When a nitrogen vacancy next to substitutional silicon on the boron site in cubic BN (space group F-43m) (charge 0, spin 1, about C3v symmetry, nucleus: N with 3 B at 1.55 to 1.57 Å and 1 Si at 1.85 Å, 1.85 Å from the atom with the most spin, mean of 3 alike) is calculated with HSE06 hybrid DFT, the principal ¹⁴N hyperfine value (smallest in size) is 5.38 MHz, the principal ¹⁴N hyperfine value (middle in size) is 5.50 MHz, the principal ¹⁴N hyperfine value (largest in size) is 8.49 MHz and the core-polarization part of the isotropic ¹⁴N hyperfine coupling is -0.83 MHz. We ran HSE06 hybrid DFT on the nitrogen self-interstitial next to substitutional boron on the aluminum site in w-AlN (charge +1, spin 1, about Cs symmetry, nucleus: N with 4 Al at 1.84 to 1.87 Å, 2.64 Å from the atom with the most spin) (remark: the ground state is unsure) and found that its principal ¹⁴N hyperfine value (smallest in size) is 1.84 MHz, its principal ¹⁴N hyperfine value (middle in size) is 2.11 MHz, its principal ¹⁴N hyperfine value (largest in size) is 5.45 MHz and its core-polarization part of the isotropic ¹⁴N hyperfine coupling is -1.11 MHz.